Calculated properties

At the DFT (PBEsol) level, Lu-substituted wurtzite AlN (8.33% cation-site substitution) ((0001) film at 0% biaxial strain, one quasi-random Al44Lu4N48 cell) (remark: not checked against measurements) shows a lattice constant a of 3.165 Å and a c-axis length of 5.016 Å.

At the ωB97M-V//r2SCAN+rVV10 level, the etch reaction MnCl2(s) + 2 PMe3(g) → MnCl2(PMe3)2(g) of bulk solid phase of MnCl2 (R-3m) (remark: only r2SCAN+rVV10 has a lab check's verdict) shows a net reaction energy per atom removed of 0.34 eV.